First-principles data

## the reaction SiH2N(CH3)2* → N(CH3)2* + SiH2* on Si-terminated hexagonal MoSi2(10-11)
rev-vdW-DF2 results
remark: further bonds break past the saddle
N-Si bond length in the transition state (breaking bond): 2.59 angstrom
ν_imag of the transition state (magnitude, slab frozen): 65 cm⁻¹
Q_ads^TS (Bader, net): -0.88 e
ZPE difference between transition state and initial state: -0.08 eV

## antipolar Pbca phase of ZrO2 with Lu and Ta substituted on 12.5% and 12.5% of the cation sites, respectively, 0 GPa, Zr24Lu4Ta4O64 quasirandom supercell, single configuration
DFT-LDA results
remark: not checked against measurements
total energy difference with respect to the polar Pca2_1 polymorph: -14.2 meV per formula unit

## diamond cubic Si, substitutional carbon neighboring carbon in an interstitial position (C_Si–C_i), charge -1, spin 1/2, about C2v symmetry, nucleus: Si with 1 C at 1.89 Å and 3 Si at 2.35 to 2.42 Å, 1.89 Å from the atom with the most spin, mean of 2 alike
r2SCAN on HSE06 geometries results
∫(ρ↑ − ρ↓) dV over the atom's Voronoi cell: 0.003 electrons

## the gas-phase reaction SiH2Cl2 + HF → SiH2FCl + HCl
transition-state theory on ωB97M(2)//PBE0-D3(BJ) results
remark: not checked against measurements; the barrier from the reactants' complex may be much higher
base-10 logarithm of the per-molecule reaction rate in s⁻¹ at 200 °C and p(co-reactant) = 100 Pa: -8.8
base-10 logarithm of the per-molecule reaction rate in s⁻¹ at 300 °C and p(co-reactant) = 100 Pa: -6.7
base-10 logarithm of the per-molecule reaction rate in s⁻¹ at 400 °C and p(co-reactant) = 100 Pa: -5.3

## β-Ga2O3 in C2/m, Re on Ga's site, in its lowest form at each charge
DD-r2SCAN results
remark: not checked against measurements
relaxation volume for q = +3, EF at the VBM: 5.7 Å3
ΔV_rel (q = +3, EF = EC): 27.3 Å3

## Ru(0001) with 4.0 F/nm² on the terrace, etch step *RuOF2 + *F → RuOF3(g) (the Ru is an adatom, and takes F from the terrace), 1.01 nm² surface cell
RPBE//r2SCAN+rVV10 results
remark: not checked against measurements
ΔE_rxn with the product adsorbed in its lowest-energy form found: 0.40 eV

## α-cristobalite SiO2(101) slab with 4.9 surface NH2 sites per nm², reaction N-H* + SiH3(NiPr2) → N-SiH3* + HNiPr2 (first ligand exchange), 1.63 nm² supercell
r2SCAN+rVV10 results
remark: the surface is metastable, as it has a lower form
saddle-point distance R(H···N) of the bond formed in the reaction: 1.19 angstrom
saddle-point distance R(Si···N) of the bond formed in the reaction: 2.26 angstrom
saddle-point distance R(N···H) of the bond broken in the reaction: 1.41 angstrom
saddle-point distance R(Si···N) of the bond broken in the reaction: 1.86 angstrom
lower bound on the imaginary frequency of the transition state: 857 cm⁻¹

## O3* dissociation to O2* + O* on O/Ir(111) with an initial coverage of 5.8 O atoms/nm², surface cell area 1.03 nm²
optB88-vdW//rev-vdW-DF2 results
remark: the same calculation in rev-vdW-DF2 missed its lab check on clean surfaces' barriers; an adsorbed state may be short-lived; it may split as it lands; no saddle was found on the path
maximum energy along the proposed reaction path, relative to the adsorbed reactant: 0.00 eV

## bare Cu(111), reaction HfCp(NMe2)3 → C11H22HfN3* + H* (by C-H scission; HfCp(NMe2)3 = (cyclopentadienyl)tris(dimethylamido)hafnium), 0.88 nm² cell
rev-vdW-DF2//r2SCAN+rVV10 results
remark: r2SCAN+rVV10 missed its lab check on barriers
ΔE‡ relative to the separated reactants: -0.34 eV

## amorphous In-Ga oxide (In:Ga = 1:1), In atom (bonded to 5 O; 3.47 Å from the defect) at an O vacancy (charge 0; the missing O was bonded to 1 In and 3 Ga; nearest metals In at 1.5 Å, Ga at 1.6 Å, Ga at 2.7 Å, Ga at 2.7 Å and Ga at 3.1 Å)
HSE06 on r2SCAN geometries results
remark: such values missed their lab check, which had only other elements; a learned potential made the glass; includes a lasting rearrangement of the glass
¹¹⁵In quadrupole coupling C_Q (eQV_zz/h): -386 MHz

## half-Heusler MgCuBi
RPBE + Boltzmann transport with electron-phonon scattering results
remark: the same calculation in r2SCAN missed its lab check on Hall coefficients for a constant mean free path; may not be converged
weak-field ordinary Hall coefficient at 295 K: 0.128 ×10⁻¹⁰ m³/C
Hall mobility limited by electron-phonon scattering at T = 295 K: 0.75 cm²/(V s)

## ferroelectric orthorhombic ZrO2, germanium at the zirconium position (GeZr)
r²SCAN results
Bader charge on Ge for defect charge state q = +2: 2.54 e
Bader charge on Ge for defect charge state q = 0: 2.49 e
Bader charge on Ge for defect charge state q = -2: 1.42 e

## the gas-phase reaction Zr(N(CH3)2)3Cp → Zr(N(CH3)2)3 + Cp
a collision-limit estimate on ωB97M-V//PBE0-D3(BJ) with Lindemann falloff results
remark: not checked against measurements
lg(k_upper / s⁻¹) at 300 °C, 100 Pa of N2: -17.2

## F on O's site in amorphous InGaZnO4 of low density (4.75 g/cm³), at an O site originally bonded to Zn at 2.06 Å, In at 2.07 Å, In at 2.09 Å
HSE06 (relaxed in HSE06) results
remark: a learned potential made the glass; not checked against measurements; one site in one model
energy of the oxygen vacancy filling reaction with half a molecule of F2 (defect charge 0 unfilled and +1 filled, Fermi level at the conduction band minimum, negative if favoured): -3.16 eV
energy of the oxygen vacancy filling reaction with half a molecule of F2 (defect charge +2 unfilled and +1 filled, Fermi level at the conduction band minimum, negative if favoured): -4.46 eV

## a-Si3N4 with an areal density of 4.3 per nm² for NH2 and 4.3 per nm² for NH, reaction N-H* + Mo(NtBu)2(NMe2)2 → N-Mo(NtBu)2(NMe2)* + HNMe2 (Mo(NtBu)2(NMe2)2 = bis(tert-butylimido)bis(dimethylamido)molybdenum) at a full inhibitor layer of acetic acid (bound by AcOH + NH2* → C2H3O2* + NH3; 4.3 per nm²), less one molecule per cell,, lateral cell area 1.16 nm², under 10 Pa of gas
transition-state theory on ωB97M-V//r2SCAN+rVV10 results
remark: not checked against measurements; an unconfirmed saddle; its edge-sharing tetrahedra may be unusually reactive; one patch of a glass that a learned potential made; the slab has a lower form; with estimated vibrations
activation energy of the reaction from the adsorbed state, from the local Arrhenius slope at 250 °C: 1.49 eV
log10 of the rate constant from the adsorbed state in s⁻¹ at 250 °C: -5.1
log10 of the reverse rate constant in s⁻¹ at 250 °C: 9.4
log10 of the reactive sticking probability at 250 °C: -15.2

## diamond-cubic Ge in Fd-3m, interstitial H, net spin 1 μB at charge 0 and 0 μB at charge -1, in a metastable form at charge 0
HISS + one-dimensional multiphonon theory with HSE06 coupling results
remark: one charge is never the lowest (negative U); from an extrapolated curve; other routes probably dominate; such values missed their lab check badly, and real capture can be far faster
direct non-radiative multiphonon capture cross-section for electrons at 300 K, defect initially in charge state 0: 1e-19 cm²